Simulation summary

According to r2SCAN with HSE06 band edges + a polaron self-interaction correction, cadmium on the aluminum site (Cd(Al)) in Al3N4Y in Cm (ordered alloy, Wyckoff position 2a, coordinated by 4 N at an average distance of 1.96 Å) (remark: may be too deep; the host's gap may be too narrow; this method missed its lab check) has a transition level above valence band (0/-1) of 0.76 eV and a transition level below conduction band (0/-1) of 2.95 eV.

At the PBEsol on HSE06 geometries level, a gallium–vacancy defect pair (Ga(Al)–V(O)) in alpha-Al2O3 (charge -1, spin 1/2, about C1 symmetry, nucleus: Al with 5 O at 1.79 to 2.09 Å, 2.51 Å from the atom with the most spin) shows a net spin on the atom (in its Voronoi cell) of 0.120 electrons.

According to r2SCAN, near-interface C_O after H addition in a stack of amorphous Al2O3 on (001)-oriented bixbyite In2O3 (6.2 Å from interface 1, on the bixbyite In2O3 side) (remark: one site in one model; one charge is only metastable; the same calculation in HSE06 missed its lab check) has a transition level above valence band of bixbyite In2O3 (+1/0) of 1.70 eV.

According to harmonic transition-state theory on RPBE//rev-vdW-DF2, the bond scission of adsorbed CCO that gives C2* and O* on rhodium (100) has a log10 of the forward rate constant in s⁻¹ (200 °C) of -17.3, a log10 of the forward rate constant in s⁻¹ (300 °C) of -12.2, a log10 of the forward rate constant in s⁻¹ (400 °C) of -8.6 and a log10 of the backward rate constant in s⁻¹ (300 °C, per site at unit coverages) of -0.3.